Calculated properties

Tl4AtBr3 [Cmmm] was studied in r2SCAN+rVV10, where its valence-band separation E_v1 − E_v2 equals 0.09 eV.
CaYAgSe3 [C2/m] was studied in DFT-r2SCAN, where its valence-band separation E_v1 − E_v2 equals 0.50 eV.
CH3ON5 [Cc] was studied in r2SCAN+rVV10, where its valence-band separation E_v1 − E_v2 equals 0.00 eV.
C13H14FeO5 [P-1] was studied in r2SCAN+rVV10, where its valence-band separation E_v1 − E_v2 equals 0.00 eV.
Within r2SCAN+rVV10, SbF3 [R-3] is found to have a valence-band separation E_v1 − E_v2 of 1.67 eV.
Na3Er3ZrS8 [R-3m] was studied in DFT-r2SCAN, where its valence-band separation E_v1 − E_v2 equals 0.00 eV.
Zn3BeS4 [R3m] was studied in DFT-r2SCAN, where its valence-band separation E_v1 − E_v2 equals 0.00 eV.
Within DFT-r2SCAN, Y2GaSbO7 [Imma] is found to have a valence-band separation E_v1 − E_v2 of 0.20 eV.
Within DFT-r2SCAN, Cs2RbHgF5 [Immm] is found to have a valence-band separation E_v1 − E_v2 of 0.28 eV.
Cu2HfSe2S [C2/m] was studied in DFT-r2SCAN, where its valence-band separation E_v1 − E_v2 equals 0.04 eV.
Within DFT-r2SCAN, HgZr(AsO4)2 [C2/m] is found to have a valence-band separation E_v1 − E_v2 of 0.27 eV.
Within r2SCAN+rVV10, Na4HgBi2 [R-3m] is found to have a valence-band separation E_v1 − E_v2 of 0.00 eV.
Rb2NaLiO2 [Ibam] was studied in r2SCAN+rVV10, where its valence-band separation E_v1 − E_v2 equals 0.00 eV.
Na2SnGeO5 [P4/nmm] was studied in DFT-r2SCAN, where its valence-band separation E_v1 − E_v2 equals 0.00 eV.
CsRb2Ba2Br7 [Imm2] was studied in r2SCAN+rVV10, where its valence-band separation E_v1 − E_v2 equals 0.00 eV.
Within DFT-r2SCAN, CaMg2TeO6 [R3] is found to have a valence-band separation E_v1 − E_v2 of 0.01 eV.
IrGa3 [P42/mnm] was studied in DFT-r2SCAN, where its valence-band separation E_v1 − E_v2 equals 0.00 eV.
Cs2Rb3H5 [C2/m] was studied in r2SCAN+rVV10, where its valence-band separation E_v1 − E_v2 equals 0.21 eV.
Within r2SCAN+rVV10, Tl3Nd2DySe6 [C2/m] is found to have a valence-band separation E_v1 − E_v2 of 1.02 eV.
beta-LaSc3(BO3)4 was studied in DFT-r2SCAN, where its valence-band separation E_v1 − E_v2 equals 0.10 eV.
Within r2SCAN+rVV10, Ga2SnI6 [R3] is found to have a valence-band separation E_v1 − E_v2 of 0.87 eV.
Rb2NaZrOF5 [I4mm] was studied in DFT-r2SCAN, where its valence-band separation E_v1 − E_v2 equals 0.00 eV.
NaTaO2 [P63/mmc] was studied in DFT-r2SCAN, where its valence-band separation E_v1 − E_v2 equals 0.42 eV.
Within DFT-r2SCAN, TlHP2O7 [P21/c] is found to have a valence-band separation E_v1 − E_v2 of 0.00 eV.
Within DFT-r2SCAN, Ag2CrO4 [I-42m] is found to have a valence-band separation E_v1 − E_v2 of 0.13 eV.
FePSe [P21/c] was studied in DFT-r2SCAN, where its valence-band separation E_v1 − E_v2 equals 0.31 eV.
NaH2F3 [Pnma] was studied in DFT-r2SCAN, where its valence-band separation E_v1 − E_v2 equals 0.00 eV.
Within r2SCAN+rVV10, Ag3PaCl8 [C222] is found to have a valence-band separation E_v1 − E_v2 of 0.02 eV.
Within r2SCAN+rVV10, LiBaNdS3 [Pnma] is found to have a valence-band separation E_v1 − E_v2 of 0.00 eV.
Within DFT-r2SCAN, RbNpO4 [P21/c] is found to have a valence-band separation E_v1 − E_v2 of 0.00 eV.
Cs2SrV2O7 [C2/c] was studied in DFT-r2SCAN, where its valence-band separation E_v1 − E_v2 equals 0.00 eV.
LiInAl2Cl8 [P-3m1] was studied in r2SCAN+rVV10, where its valence-band separation E_v1 − E_v2 equals 1.05 eV.